Be on Ta's site in amorphous Ta4N5, mean over sites; r2SCAN (remark: a learned potential made the glass); magnetic moment of Be: 0 μB; distance from Be to its nearest atom: 1.66 Å